Relaxed structures from a DFT study of Cd on Zn's site at the perfect basal screw dislocation in ZnO (P63mc)

They can include metastable forms and reference structures, such as a clean host or a free molecule. Learned potentials proposed many of the starting structures, and made any amorphous part.

The defect in the dipole's cell (CdO288Zn287, charge +2), relaxed in r2SCAN:
576
Lattice="16.8602 -15.5683 1.6174 16.7856 15.5684 -1.618 0 0 12.941" pbc="T T T"
O 23.575 7.461 -0.672
Zn 10.484 8.087 -0.656
O 12.348 7.469 -0.47
Zn 21.718 8.1 -0.48
O 21.719 10.08 -0.466
Zn 12.361 10.666 -0.482
O 21.712 4.889 -0.384
Zn 12.36 5.493 -0.4
O 17.967 7.482 -0.385
Zn 16.099 8.096 -0.381
O 16.1 10.072 -0.385
Zn 17.969 10.697 -0.378
O 16.105 4.878 -0.306
Zn 17.972 5.507 -0.301
O 17.964 12.673 -0.298
Zn 16.094 13.289 -0.292
O 12.339 2.276 -0.189
Zn 21.692 2.918 -0.219
O 17.961 2.285 -0.138
Zn 16.095 2.907 -0.132
O 16.132 -0.306 0.122
O 21.715 -0.315 0.145
Zn 17.999 0.319 0.11
Zn 12.383 0.315 0.191
O 3.933 2.286 0.211
Zn 30.108 2.904 0.207
Zn 16.13 -2.278 0.29
Zn 23.555 0.344 0.251
O 12.388 -2.905 0.379
Zn 21.74 -2.284 0.374
O 10.54 -0.303 0.411
O 26.311 2.218 0.424
Zn 7.714 2.863 0.461
Zn 23.613 -4.889 0.632
O 23.595 -2.917 0.565
Zn 10.531 -2.268 0.581
O 7.714 4.842 0.587
Zn 26.362 5.493 0.625
O 10.529 -5.495 0.68
O 27.347 -5.499 0.938
Zn 24.512 8.1 0.945
Zn 6.794 -4.856 0.969
O 6.789 -2.876 1.012
Zn 27.362 -2.323 1.001
O 24.532 4.842 1.035
Zn 9.549 5.473 1.003
O 9.544 7.455 0.961
O 27.419 -0.375 1.054
O 20.773 7.486 1.137
Zn 13.294 8.082 1.149
O 13.299 10.057 1.136
O 29.224 -2.932 1.238
Zn 4.926 -2.273 1.228
Zn 24.527 2.864 1.155
O 13.301 4.874 1.218
Zn 20.776 5.512 1.235
O 15.162 7.472 1.235
Zn 18.907 8.103 1.233
O 18.907 10.08 1.238
Zn 15.162 10.692 1.233
Zn 20.777 10.698 1.153
Zn 6.782 0.35 1.292
O 9.488 2.244 1.25
O 18.91 4.885 1.316
Zn 15.169 5.497 1.312
O 15.157 12.667 1.324
Zn 18.903 13.293 1.321
O 4.939 -0.299 1.439
Zn 29.216 0.31 1.407
O 20.762 2.281 1.408
Zn 13.288 2.905 1.43
O 32.964 -0.307 1.498
Zn 1.185 0.32 1.502
O 15.153 2.284 1.485
Zn 18.902 2.913 1.479
O 18.935 -0.306 1.732
Zn 15.193 0.315 1.738
O 15.189 -13.285 1.759
Zn 18.934 -12.654 1.76
O 13.332 -0.309 1.812
Zn 20.799 0.326 1.769
O 29.15 2.267 1.825
Zn 4.878 2.914 1.832
O 18.945 -10.682 1.923
Zn 15.202 -10.067 1.93
O 15.195 -2.9 1.91
Zn 18.937 -2.278 1.909
O 24.451 -0.345 1.892
O 13.339 -10.698 2.03
Zn 20.81 -10.063 2.004
O 15.198 -8.092 2.003
Zn 18.941 -7.468 2.006
O 18.944 -5.492 1.996
Zn 15.199 -4.874 2.002
O 20.805 -2.902 1.999
Zn 13.325 -2.279 1.994
Zn 9.549 0.331 2.019
Zn 27.315 2.952 2.016
O 20.809 -8.088 2.1
Zn 13.331 -7.469 2.088
O 13.334 -5.495 2.1
Zn 20.813 -4.879 2.076
O 6.709 2.252 2.052
O 9.574 -2.889 2.202
Zn 24.533 -2.293 2.184
O 27.334 4.902 2.239
Zn 6.761 5.474 2.207
O 9.579 -8.099 2.278
Zn 24.553 -7.478 2.291
O 24.559 -5.494 2.262
Zn 9.587 -4.867 2.297
O 7.732 -5.489 2.586
Zn 26.41 -4.855 2.558
O 26.395 -2.864 2.649
Zn 7.743 -2.25 2.636
O 10.505 4.854 2.621
Zn 23.584 5.488 2.648
O 23.575 7.468 2.561
Zn 10.485 8.088 2.577
O 3.984 -2.893 2.842
Cd 26.343 0.342 2.842
O 23.552 2.249 2.817
Zn 12.359 5.493 2.835
O 12.348 7.469 2.766
O 17.968 7.481 2.849
Zn 21.718 8.102 2.755
O 16.101 10.073 2.849
O 21.718 10.082 2.77
Zn 12.36 10.674 2.754
Zn 30.148 -2.282 2.858
O 7.793 -0.276 2.868
Zn 10.483 2.892 2.869
O 16.106 4.878 2.929
O 21.717 4.885 2.85
Zn 17.973 5.507 2.933
Zn 16.1 8.097 2.853
Zn 17.969 10.697 2.857
O 17.964 12.673 2.937
Zn 16.095 13.29 2.944
O 30.15 -0.309 3.039
O 12.338 2.275 3.046
Zn 21.71 2.914 3.02
O 2.127 -0.302 3.116
Zn 3.99 0.333 3.063
Zn 32.017 0.315 3.113
O 17.962 2.286 3.097
Zn 16.096 2.907 3.103
Zn 18.001 0.32 3.349
O 17.996 -13.282 3.375
Zn 16.13 -12.658 3.376
O 16.135 -0.305 3.359
O 21.719 -0.309 3.408
Zn 12.383 0.314 3.425
O 3.932 2.285 3.445
Zn 30.107 2.91 3.438
O 16.141 -10.687 3.548
Zn 18.006 -10.061 3.539
O 18.001 -2.897 3.529
Zn 16.131 -2.277 3.526
Zn 23.553 0.343 3.519
O 21.753 -10.681 3.621
Zn 12.408 -10.053 3.646
O 18.004 -8.086 3.623
Zn 16.134 -7.469 3.62
O 16.138 -5.493 3.621
Zn 18.006 -4.872 3.612
O 12.387 -2.907 3.614
Zn 21.74 -2.281 3.618
O 10.539 -0.304 3.646
O 12.393 -8.081 3.709
Zn 21.754 -7.476 3.716
O 21.755 -5.496 3.697
Zn 12.389 -4.882 3.717
O 26.337 2.415 3.69
Zn 7.713 2.863 3.695
O 23.604 -2.888 3.833
Zn 10.53 -2.269 3.816
O 7.713 4.842 3.821
O 23.613 -8.112 3.907
Zn 10.522 -7.48 3.901
O 10.527 -5.498 3.916
Zn 23.615 -4.868 3.882
Zn 26.373 5.473 3.875
O 27.35 -5.498 4.169
Zn 6.795 -4.857 4.206
O 6.789 -2.876 4.247
Zn 9.549 5.472 4.237
O 9.545 7.453 4.194
Zn 24.517 8.092 4.182
Zn 27.371 -2.284 4.296
O 24.524 4.879 4.278
Zn 24.531 2.902 4.416
O 20.774 7.486 4.372
Zn 13.293 8.086 4.384
O 13.298 10.061 4.372
Zn 20.776 10.699 4.388
O 29.226 -2.923 4.476
Zn 4.926 -2.274 4.462
Zn 6.781 0.35 4.527
O 9.487 2.243 4.485
O 13.302 4.873 4.452
Zn 15.168 5.498 4.546
Zn 20.778 5.511 4.467
O 15.161 7.474 4.47
Zn 18.907 8.102 4.467
O 18.908 10.079 4.473
Zn 15.164 10.689 4.469
O 27.451 -0.34 4.603
O 20.761 2.288 4.642
O 18.911 4.888 4.551
O 15.163 12.662 4.561
Zn 18.903 13.294 4.557
O 4.938 -0.299 4.673
O 32.962 -0.305 4.729
Zn 1.184 0.321 4.735
Zn 29.266 0.327 4.7
O 15.152 2.284 4.719
Zn 13.287 2.904 4.665
Zn 18.901 2.917 4.713
O 15.187 -13.286 4.991
Zn 18.933 -12.654 4.993
O 13.331 -0.31 5.047
O 18.938 -0.304 4.973
Zn 15.192 0.315 4.973
Zn 20.797 0.338 5.022
O 15.194 -2.899 5.145
Zn 18.936 -2.275 5.146
O 29.187 2.284 5.074
Zn 4.877 2.913 5.066
O 18.946 -10.681 5.157
Zn 15.203 -10.065 5.166
Zn 20.811 -10.06 5.238
O 15.199 -8.09 5.239
Zn 18.942 -7.468 5.24
O 18.945 -5.491 5.231
Zn 15.199 -4.873 5.237
O 20.803 -2.899 5.24
Zn 13.324 -2.281 5.229
O 24.637 -0.266 5.167
O 13.338 -10.69 5.264
O 20.81 -8.085 5.335
Zn 13.332 -7.466 5.329
O 13.334 -5.492 5.337
Zn 20.813 -4.876 5.314
Zn 9.549 0.33 5.253
O 6.709 2.251 5.286
Zn 27.344 2.931 5.304
O 9.573 -2.89 5.438
Zn 24.571 -2.242 5.432
Zn 6.76 5.471 5.442
O 9.584 -8.107 5.518
Zn 24.551 -7.486 5.526
O 24.556 -5.505 5.497
Zn 9.587 -4.869 5.532
O 27.337 4.892 5.503
O 7.733 -5.493 5.822
Zn 26.408 -4.88 5.794
O 23.574 7.475 5.803
Zn 10.486 8.079 5.813
O 26.389 -2.906 5.889
Zn 7.743 -2.25 5.871
O 10.504 4.853 5.855
Zn 23.58 5.497 5.895
O 23.537 2.261 6.045
O 12.35 7.466 6.001
Zn 21.715 8.104 5.991
O 21.718 10.083 6.005
Zn 12.355 10.68 5.988
O 3.984 -2.891 6.077
Zn 30.155 -2.282 6.1
O 7.792 -0.276 6.102
Zn 26.386 0.345 6.125
Zn 10.483 2.891 6.103
O 21.714 4.893 6.089
Zn 12.36 5.49 6.07
O 17.968 7.482 6.084
Zn 16.099 8.096 6.088
O 16.102 10.072 6.085
Zn 17.97 10.696 6.092
O 16.105 4.88 6.164
Zn 17.972 5.508 6.167
O 17.967 12.671 6.173
Zn 16.097 13.288 6.182
O 2.127 -0.302 6.35
O 30.194 -0.317 6.312
Zn 3.991 0.332 6.298
O 12.338 2.274 6.28
O 17.96 2.288 6.33
Zn 16.094 2.909 6.337
Zn 21.703 2.923 6.258
Zn 32.045 0.319 6.362
O 17.997 -13.282 6.609
Zn 16.13 -12.658 6.608
O 16.133 -0.305 6.594
O 21.767 -0.301 6.633
Zn 17.998 0.323 6.586
Zn 12.381 0.314 6.66
O 3.932 2.284 6.68
Zn 30.13 2.913 6.691
O 16.141 -10.687 6.783
Zn 18.007 -10.061 6.774
Zn 18.006 -4.872 6.848
O 12.387 -2.907 6.849
O 17.999 -2.897 6.765
Zn 16.129 -2.277 6.762
Zn 23.611 0.355 6.75
O 21.752 -10.682 6.855
Zn 12.409 -10.059 6.886
O 12.394 -8.085 6.946
O 18.005 -8.086 6.858
Zn 16.135 -7.468 6.856
O 16.138 -5.492 6.856
O 21.76 -5.493 6.932
Zn 21.75 -2.274 6.85
O 10.538 -0.305 6.881
O 26.32 2.244 6.891
Zn 7.713 2.86 6.93
Zn 21.756 -7.473 6.951
Zn 12.39 -4.881 6.954
O 23.612 -8.116 7.143
Zn 10.524 -7.479 7.135
Zn 23.619 -4.857 7.11
O 23.614 -2.877 7.055
Zn 10.53 -2.27 7.051
O 7.713 4.838 7.056
Zn 26.37 5.493 7.116
O 10.528 -5.498 7.152
O 27.353 -5.51 7.405
Zn 6.795 -4.858 7.44
O 9.543 7.449 7.43
Zn 24.514 8.102 7.421
O 6.79 -2.877 7.482
Zn 27.356 -2.272 7.505
O 24.535 4.852 7.511
Zn 9.548 5.468 7.472
Zn 24.538 2.876 7.637
O 20.772 7.489 7.608
Zn 13.293 8.087 7.618
O 13.297 10.062 7.604
Zn 20.777 10.698 7.624
O 29.212 -2.916 7.71
Zn 4.927 -2.274 7.698
O 27.38 -0.315 7.714
O 9.488 2.243 7.72
O 13.302 4.871 7.687
Zn 20.773 5.515 7.705
O 15.161 7.474 7.705
Zn 18.905 8.103 7.703
O 18.908 10.08 7.709
Zn 15.162 10.689 7.703
Zn 6.782 0.349 7.762
O 18.907 4.888 7.786
Zn 15.167 5.499 7.781
O 15.158 12.663 7.795
Zn 18.905 13.292 7.793
O 4.939 -0.299 7.908
Zn 29.219 0.314 7.916
O 20.755 2.285 7.874
Zn 13.286 2.903 7.899
Zn 18.897 2.917 7.948
O 32.977 -0.309 7.977
Zn 1.194 0.321 7.975
O 15.151 2.284 7.954
O 15.206 -13.284 8.234
Zn 18.933 -12.654 8.228
O 18.948 -0.303 8.201
Zn 15.189 0.316 8.207
Zn 20.812 0.334 8.24
O 13.329 -0.309 8.282
O 29.168 2.274 8.3
Zn 4.877 2.912 8.3
O 18.945 -10.681 8.392
Zn 15.209 -10.064 8.403
O 15.192 -2.901 8.38
Zn 18.939 -2.276 8.379
O 24.62 -0.276 8.416
O 13.345 -10.689 8.506
Zn 20.811 -10.061 8.472
O 15.2 -8.089 8.475
Zn 18.942 -7.468 8.475
O 18.947 -5.491 8.465
Zn 15.198 -4.876 8.472
Zn 20.815 -4.875 8.547
O 20.806 -2.897 8.468
Zn 13.323 -2.28 8.464
Zn 9.549 0.33 8.489
O 6.71 2.251 8.522
Zn 27.315 2.898 8.506
O 20.81 -8.086 8.567
Zn 13.331 -7.472 8.567
O 13.333 -5.496 8.574
O 24.556 -5.504 8.727
O 9.574 -2.889 8.674
Zn 24.567 -2.249 8.669
O 27.329 4.858 8.727
Zn 6.76 5.467 8.676
O 9.581 -8.098 8.757
Zn 24.551 -7.484 8.759
Zn 9.588 -4.867 8.767
Zn 26.409 -4.878 9.022
O 23.575 7.464 9.035
Zn 10.486 8.076 9.045
O 7.732 -5.487 9.059
O 26.391 -2.904 9.109
Zn 7.743 -2.251 9.107
O 10.504 4.853 9.091
Zn 23.581 5.485 9.124
O 12.351 7.464 9.234
Zn 21.718 8.102 9.227
O 21.719 10.081 9.241
Zn 12.354 10.678 9.222
O 3.986 -2.892 9.313
Zn 30.149 -2.284 9.332
O 7.793 -0.277 9.338
Zn 26.366 0.335 9.305
O 23.53 2.255 9.271
Zn 10.483 2.891 9.339
O 21.713 4.891 9.322
Zn 12.361 5.489 9.305
O 17.967 7.482 9.32
Zn 16.098 8.096 9.324
O 16.101 10.072 9.32
Zn 17.97 10.696 9.328
O 16.103 4.88 9.399
Zn 17.97 5.508 9.403
O 17.966 12.672 9.407
Zn 16.096 13.288 9.414
O 30.169 -0.316 9.525
Zn 3.996 0.333 9.535
O 12.339 2.275 9.516
Zn 21.697 2.92 9.488
O 2.134 -0.303 9.589
Zn 32.026 0.314 9.591
O 17.957 2.287 9.564
Zn 16.092 2.908 9.572
O 18.003 -13.282 9.848
O 16.131 -0.306 9.826
Zn 17.997 0.32 9.811
Zn 16.138 -12.657 9.854
O 21.755 -0.305 9.865
Zn 12.382 0.315 9.896
O 3.935 2.285 9.918
Zn 30.111 2.903 9.92
O 16.143 -10.686 10.022
Zn 18.009 -10.061 10.011
O 17.998 -2.898 9.996
Zn 16.129 -2.278 9.996
Zn 23.597 0.351 9.986
O 21.751 -10.684 10.09
Zn 12.398 -10.071 10.122
O 18.006 -8.087 10.093
Zn 16.135 -7.469 10.093
O 16.138 -5.494 10.091
Zn 18.005 -4.873 10.081
O 12.387 -2.906 10.085
Zn 21.745 -2.278 10.084
O 10.538 -0.304 10.117
O 26.309 2.236 10.114
O 12.389 -8.096 10.183
Zn 21.755 -7.477 10.185
O 21.757 -5.497 10.165
Zn 12.391 -4.881 10.189
Zn 7.713 2.863 10.166
Zn 23.617 -4.864 10.343
O 23.608 -2.886 10.286
Zn 10.53 -2.268 10.287
O 7.713 4.842 10.293
Zn 26.37 5.477 10.342
O 23.611 -8.12 10.375
Zn 10.525 -7.475 10.375
O 10.528 -5.496 10.389
O 27.353 -5.514 10.635
Zn 6.794 -4.855 10.678
O 6.79 -2.876 10.719
Zn 27.352 -2.281 10.729
O 24.532 4.847 10.743
Zn 9.55 5.47 10.709
O 9.546 7.451 10.667
Zn 24.516 8.094 10.654
O 20.772 7.487 10.843
O 13.297 10.058 10.836
O 29.21 -2.918 10.945
Zn 4.927 -2.273 10.934
O 27.371 -0.321 10.881
Zn 24.529 2.87 10.862
O 13.301 4.873 10.924
Zn 20.773 5.513 10.939
O 15.161 7.473 10.941
Zn 13.293 8.082 10.852
Zn 18.905 8.103 10.939
O 18.907 10.079 10.945
Zn 15.162 10.688 10.938
Zn 20.776 10.697 10.859
Zn 6.783 0.35 10.998
O 9.488 2.244 10.956
O 18.906 4.888 11.021
Zn 15.168 5.498 11.018
O 15.161 12.661 11.028
Zn 18.903 13.293 11.028
O 4.94 -0.299 11.146
Zn 29.206 0.305 11.142
O 20.751 2.285 11.106
Zn 13.287 2.904 11.136
O 32.974 -0.309 11.202
Zn 1.191 0.321 11.207
O 15.153 2.284 11.19
Zn 18.892 2.917 11.182
O 18.931 -0.307 11.432
Zn 15.193 0.315 11.443
O 15.192 -13.286 11.467
Zn 18.937 -12.654 11.467
O 13.331 -0.308 11.517
Zn 20.79 0.333 11.463
O 29.156 2.265 11.535
Zn 4.879 2.914 11.538
O 18.946 -10.681 11.629
Zn 15.201 -10.067 11.638
O 15.194 -2.901 11.616
Zn 18.935 -2.279 11.612
O 24.609 -0.285 11.642
O 13.338 -10.697 11.74
Zn 20.812 -10.063 11.708
O 15.198 -8.092 11.71
Zn 18.942 -7.469 11.711
O 18.943 -5.493 11.7
Zn 15.198 -4.876 11.708
O 20.8 -2.905 11.698
Zn 13.325 -2.278 11.699
Zn 9.55 0.332 11.725
Zn 27.301 2.886 11.737
O 20.81 -8.088 11.802
Zn 13.329 -7.476 11.8
O 13.333 -5.5 11.808
Zn 20.812 -4.881 11.781
O 6.71 2.252 11.758
O 9.574 -2.888 11.909
Zn 24.558 -2.259 11.902
Zn 6.762 5.472 11.915
O 9.583 -8.111 11.989
Zn 24.551 -7.497 11.992
O 24.553 -5.518 11.957
Zn 9.585 -4.865 12.003
O 27.323 4.847 11.959
O 7.733 -5.494 12.293
Zn 26.404 -4.893 12.252
O 26.382 -2.92 12.329
Zn 7.743 -2.248 12.342
O 10.505 4.854 12.328
Zn 23.58 5.481 12.356
O 3.984 -2.893 12.548
Zn 26.36 0.32 12.488
O 23.527 2.253 12.502
Zn 30.152 -2.286 12.564
O 7.794 -0.275 12.574
Zn 10.484 2.892 12.575
O 30.182 -0.318 12.739
O 2.129 -0.302 12.824
Zn 3.992 0.334 12.77
Zn 32.033 0.317 12.818
O 17.998 -13.282 13.082
Zn 16.133 -12.658 13.083
Zn 18.007 -10.062 13.246
O 18 -2.898 13.233
O 16.142 -10.688 13.254
O 21.753 -10.681 13.327
O 18.005 -8.087 13.329
Zn 16.135 -7.47 13.327
O 16.138 -5.494 13.327
Zn 18.005 -4.874 13.317
Zn 12.391 -10.075 13.356
O 12.387 -8.099 13.417
Zn 21.753 -7.483 13.421
O 21.749 -5.505 13.401
Zn 12.391 -4.879 13.422
O 23.614 -8.113 13.617
Zn 10.524 -7.473 13.604
